With r2SCAN+rVV10, we obtain for a Hf atom (bonded to 4 N, and to 2 O of the surface) of intact adsorbed Hf(NMe2)4 on ZrO2(-111) (monoclinic, hydroxylated, bridging OH at 4.5 nm⁻²) (coverage 0.75 per nm²) (remark: a bond of the surface opens) a distance from Hf to its nearest bonded N neighbour of 2.06 angstrom, a Hf-N bond length (max) of 2.32 angstrom, a length of the shortest bond from hafnium to surface oxygen of 2.16 angstrom, a d_max(Hf–O_surf) of 2.23 angstrom and a height h above the top non-H atom of the adsorbate-free slab of 1.4 angstrom.

With HISS, we obtain for Al on Si's site next to B on Si's site in diamond cubic Si (Fd-3m) (net spin 0 μB at charge 0 and 1 μB at charge -1) (remark: such values missed their lab check) a vertical emission energy for radiative electron capture at charge state 0 of 0.70 eV and an E_abs for hole photoemission to the valence band from q = 0 (vertical) of 0.72 eV.

With LAK on r2SCAN geometries, we obtain for a Ga atom (bonded to 4 O; 3.57 Å from the defect) at an O vacancy holding one H (charge -1; as H on metal; the missing O was bonded to 2 In and 2 Ga; nearest metals In at 1.8 Å, Ga at 2.0 Å, In at 2.1 Å, Ga at 2.5 Å and Ga at 3.7 Å) in amorphous indium gallium oxide with an atomic In:Ga ratio of 1:2 (remark: such values missed their lab check; a learned potential made the glass; metals trap two of the electrons, and in HSE06 such forms are almost never as stable as charge +1) a NQCC C_Q for Ga-71 of -15.7 MHz.

Calculations on an AlCl3 adsorbate on Al-terminated Al3Ti(110) bearing 15.0 F atoms nm⁻² (1.4 nm² cell) with r2SCAN+rVV10//rev-vdW-DF2 (remark: the same calculation in rev-vdW-DF2 missed its lab check on clean surfaces; the surface itself rearranges; the layer rearranges into a lower form than its reference; an adsorbed state may be short-lived; may include a further rebuilding of the surface; it binds differently on the clean surface) yield a change in E_ads with respect to the pristine surface (positive = less strongly bound) of 0.91 eV.

With rev-vdW-DF2, we obtain for atomic H adsorbed on Ir(211) precovered with 1.6 hfac per nm² (1.82 nm² cell, hfac: hexafluoroacetylacetonate) a net Bader charge of the adsorbate of -0.15 e, a work-function difference between the surface with and without the adsorbate of 0.01 eV and a largest harmonic frequency of the adsorbed species of 1391 cm-1.

With r2SCAN+rVV10, we obtain for ZrCl4/β-Si3N4(0001) with 6.0 Cl nm⁻² and 6.0 NH nm⁻² (coverage 0.67 per nm², intact) a net Bader charge of the adsorbate of 0.01 e and an adsorption-induced change in vacuum level, ΔE_vac of 0.03 eV.

With r2SCAN+rVV10, we obtain for the reaction O-SbCl2* + H2O + H2O → O-SbCl(OH)* + HCl + H2O (co-reactant's ligand exchange; following O-H* + SbCl3 → O-SbCl2* + HCl; the grafted Sb is bonded to one O of the surface) on α-cristobalite SiO2(101) with 4.9 single Si-OH groups per nm² (1.63 nm² cell) (remark: this method missed its lab check on barriers; the saddle may be that of another motion) an Ea from the adsorbed state of 0.64 eV, an apparent barrier referenced to separated reactants of -0.67 eV, a reverse activation barrier with an intermediate as starting state of 0.46 eV and an overall activation energy, largest rise from any state to a later one, with desorption included of 1.85 eV.

With ωB97M-V//ωB97X-D3(BJ), we obtain for the gas-phase dissociative ionization e⁻ + Ti(NH2)2(NMe2)2 → Ti(NH2)2(NMe2) + NMe2⁺ (rearranged) + 2 e⁻ (remark: not checked against measurements) a thermochemical onset at 0 K of 8.85 eV.

With rev-vdW-DF2, we obtain for the transfer of one hydrogen atom from CH3OH* to the surface, leaving CH3O*, on Mo(321) initially covered with 2.4 Cp rings/nm² (1.67 nm² cell) (remark: not checked against measurements; the layer has a lower arrangement that the search missed) an energy of reaction with all species adsorbed separately of -1.69 eV.

Calculations on a H–vacancy defect pair (H_i–V_O) in rhombohedral perovskite lanthanum aluminate (charge +1) with r²SCAN (remark: such values missed their lab check; the H fills the vacancy) yield an initial-state O 1s core-level binding-energy shift relative to the perfect crystal, averaged over 8 atoms 2.6 Å from the defect center of 0.27 eV, an initial-state O 1s core-level shift ΔEB with respect to the perfect crystal for the atom at 3.6 Å from the defect centre of 0.09 eV and an initial-state O 1s core-level binding-energy shift relative to the perfect crystal, averaged over 2 atoms 3.8 Å from the defect center of 0.26 eV.

With LAK on r2SCAN geometries, we obtain for an O atom (bonded to 1 In, 1 Ga and 1 Zn; 3.85 Å from the defect) at interstitial H (charge -1; as a hydroxyl; nearest metals Ga at 2.4 Å, Zn at 2.6 Å, In at 3.0 Å, Ga at 3.1 Å and Ga at 3.5 Å) in amorphous In-Ga-Zn oxide (In:Ga:Zn = 1:2:1) (remark: such values missed their lab check; a learned potential made the glass; it may ionize in a larger cell; metals trap two of the electrons, and in HSE06 such forms are almost never as stable as charge +1) a C_Q (e²qQ/h) of ¹⁷O of 4.96 MHz.

With HSE06, we obtain for substitutional Co on the Sn site (Co_Sn) in rutile tin dioxide (charge +1, spin 1, about C2v symmetry, nucleus: Co with 6 O at 1.81 to 1.99 Å, part of the defect and with the most spin) (remark: transition-metal guests' couplings missed their lab check; the ground state is unsure; the orbital term is left out, and may be large) a one-third of the trace of the ⁵⁹Co hyperfine tensor of -72.8 MHz and an axial part (A∥ − A_iso)/2 of the ⁵⁹Co hyperfine coupling of -64.2 MHz.

With HSE06 ΔSCF, we obtain for an O atom (bonded to 1 H at 0.96 Å, 1 Al at 1.91 Å and 1 In at 2.11 Å; bonded to the added H; 0.6 Å into the amorphous In3GaZn2O8 from the interface) at an In vacancy with added 2 H (charge -1; 2.0 Å into the amorphous In3GaZn2O8 from the interface) in a stack of a-Al2O3/a-In3GaZn2O8 stack (remark: atoms' shifts narrowly missed their lab check; one small model of the interface) a change in the same atom's O 1s binding energy on introducing the defect of 1.48 eV.

Calculations on an O atom (neighbours In at 2.19 Å (which has 6 O), In at 2.20 Å (6 O), In at 2.24 Å (6 O), In at 2.36 Å (6 O), In at 2.46 Å (6 O)) in a-In–Ga–Zn–O with cation ratio In:Ga:Zn = 4:1:1 (defect-free, quenched sample 6) with r²SCAN (remark: not checked against measurements; a learned potential made the glass) yield an initial-state ΔBE(O 1s) vs. the O mean in the defect-free film of 0.14 eV.

Calculations on the loss of one H atom from adsorbed CH3CH2I to the Ru(0001) surface, leaving CH2CH2I* and H*, at an oxygen precoverage of 9.8 atoms per nm² (1.02 nm² cell) with harmonic transition-state theory on optB88-vdW//rev-vdW-DF2 (remark: the same calculation in rev-vdW-DF2 missed its lab check on clean surfaces' barriers; the barrier may be too high, as the path starts above the reactants' lowest state) yield a base-10 logarithm of the forward reaction rate constant in s⁻¹ at 200 °C of -1.4, a base-10 logarithm of the forward reaction rate constant in s⁻¹ at 300 °C of 0.9, a base-10 logarithm of the forward reaction rate constant in s⁻¹ at 400 °C of 2.6 and a log10 of the reverse rate constant in s⁻¹ at 300 °C, per site at unit coverages of 8.6.

With r²SCAN, we obtain for substitutional Zn (Zn_C) in diamond (carbon) (net spin 3 μB at charge +1 and 2 μB at charge 0) (remark: the spin is unsure; such energies were too low in their lab check) a vertical emission energy for radiative electron capture at charge state +1 of 3.69 eV, a vertical photoionization energy for electron emission from charge state 0 of 3.97 eV, a classical (Franck-Condon) emission energy for radiative hole capture at charge 0 of 0.39 eV and an E_abs for hole photoemission to the valence band from q = +1 (vertical) of 0.67 eV.